When a freestanding (111)-oriented Hf0.5Zr0.5O2 thin film 6 cation layers thick, cut from the ferroelectric orthorhombic Pca2_1 phase (polar axis c, Hf and Zr in alternate planes, with 1 × (OH⁻ added on the positive face and H⁺ added on the negative face), doped with 1 La for Hf and 1 interstitial H per 45 Å² cell, dopants in the middle layers) is calculated with r2SCAN+rVV10 (remark: not checked against measurements), the average ECN of La is 7.1, the average bond length around lanthanum is 2.395 angstrom, the ⟨q_Bader⟩ of La is 2.16 e, the shortest d(La–H) is 3.86 angstrom and the mean change in the vectors of bonds distant from the dopant sites is 0.02 angstrom.